{"formula": "Tm2CO", "sg": "R-3m", "case": "shells: C 2p O 2p", "xc": "PBE-1/2 on C 2p and O 2p", "remark": "4f levels left out", "excess of the least direct gap over the band gap in PBE-1/2 on C 2p and O 2p [eV]": 0.16}